| crystal | space group | case | theory | remark | result |
|---|---|---|---|---|---|
| Ca3La3AlGa2Si3 | #5 | - | rVV10 | - | density of states within about 0.4 eV of the Fermi level 0.579 states/eV per atom |
| ScCoIr2B2 | Cccm | +2% biaxial strain in the (010) plane, other dimensions held | HSE06 | doubtful: the differences between the cells may be largely numerical noise or rounding | density of states within about 0.4 eV of the Fermi level 0.247 states/eV per atom |
| NbV2Al3 | #12 | - | PBEsol | - | density of states within about 0.4 eV of the Fermi level 0.660 states/eV per atom; shear modulus (Hill average) 69.46 GPa; Young's modulus (Hill average) 181.1 GPa; highest zone-centre vibration of the computed cell 375.2 cm⁻¹; energy of mixing from VAl and NbAl in the Cmmm structure 5.982 meV/atom; Poisson's ratio (Hill average) 0.303 |
| CrAu5 | Cmmm | -2.25% biaxial strain in the (001) plane | PBEsol+SOC | - | density of states within about 0.4 eV of the Fermi level 0.444 states/eV per atom; largest spin moment on one atom 3.556 μB; largest orbital moment on one atom, in size 0.027 μB |
| MoWRh6 | P-6m2 | - | HSE06 | - | density of states within about 0.4 eV of the Fermi level 0.576 states/eV per atom; shear modulus (Hill average) 144.8 GPa; Young's modulus (Hill average) 377.7 GPa; highest zone-centre vibration of the computed cell 249.0 cm⁻¹; energy of mixing from WRh3 and MoRh3 in the P63/mmc structure -0.477 meV/atom; Poisson's ratio (Hill average) 0.304 |
| MgZrZn | #129 | - | r2SCAN | - | density of states within about 0.4 eV of the Fermi level 0.544 states/eV per atom |
| LaAgMg5 | P4/mmm | - | PBEsol+D3(BJ) | - | density of states within about 0.4 eV of the Fermi level 0.726 states/eV per atom |
| HfZrVN3 | #187 | - | PBEsol | - | density of states within about 0.4 eV of the Fermi level 0.518 states/eV per atom; shear modulus (Hill average) 137.1 GPa; Young's modulus (Hill average) 353.5 GPa; elastic constant C11 487.1 GPa; elastic constant C12 156.8 GPa; elastic constant C13 170.8 GPa |